DFT results

the intermediate in the aqueous cleavage of the Si-O bond of Si(OH)3-OAs(OH)2 (a cluster model of arsenic-doped oxide) by F⁻ with NH4⁺, 3 further explicit waters, etchant at 1 mol/L, its parts already together, associative path; at this point: adduct by ωB97M-V/SMD//B3LYP-D4 => Wiberg bond index (WBI) for the Si-O bond to the departing group 0.56, charge of the central Si in Knizia's intrinsic atomic orbital scheme 1.89 e, intrinsic atomic orbital (IAO) charge of the departing oxygen -0.95 e, Wiberg bond index of the newly formed Si–F bond 0.48